Computed values

## diamond cubic Si [Fd-3m], B on Si's site next to interstitial Mn, charge +1, spin 5/2, about C3v symmetry, nucleus: Si with 1 B at 2.18 Å, 3 Si at 2.37 to 2.48 Å and 1 Mn at 2.60 Å, 2.6 Å from the atom with the most spin, mean of 3 alike
PBEsol on HSE06 geometries results
net spin on the atom (in its Voronoi cell): 0.062 electrons